DFT results

| formula | symmetry | case | functional | remark | magnetic moment [μB/atom] |
|---|---|---|---|---|---|
| Ni1 Pt7 | Fm-3m | +2% isotropic strain within the (001) plane | PBEsol+SOC | doubtful | 0.17 |
| Gd3 O1 Sc1 | Pm-3m | -1.2% isotropic strain within the (001) plane | PBEsol+SOC | not the ground state | 4.28 |